Simulation summary

SiH4 on Si-terminated C54 TiSi2(111) with a preadsorbed chlorine density of 10.3 × 10¹⁴ atoms/cm², 1.36 nm² cell by rev-vdW-DF2 (remark: this method missed its lab check on clean surfaces; the surface itself rearranges; the layer rearranges into a lower form than its reference; the layer has a lower arrangement that the search missed; may include a further rebuilding of the surface) -> adsorption energy (negative if bound) -0.20 eV
BCl3 on aminated monoclinic HfO2(001) bearing 3.8 nm⁻² bridging NH2 and 3.8 nm⁻² bridging OH, coverage 0.95 per nm², intact by HSE06-D3//r²SCAN+rVV10 (remark: not checked against measurements; the surface is metastable, as it has a lower form) -> adsorption energy (negative if bound) -1.82 eV
AlI* on Al/Ni-terminated NiAl(110) precovered with 7.5 Cl*/nm², 0.94 nm² cell by RPBE//rev-vdW-DF2 (remark: the same calculation in rev-vdW-DF2 missed its lab check on clean surfaces) -> adsorption energy (negative if bound) -2.44 eV, change in adsorption energy from the clean surface (positive if weaker) -0.39 eV
AlEt3 adsorbed on fluorinated monoclinic ZrO2(-111), with 18.0 F per nm², coverage 0.75 per nm², intact by ωB97M-V//r²SCAN+rVV10 (remark: not checked against measurements; partly dissociated, with a bond stretched by over 18%; counts from the monomer, though the vapour can be largely dimers; the surface is metastable, as it has a lower form; a bond of the surface opens) -> adsorption energy (negative if bound) -1.36 eV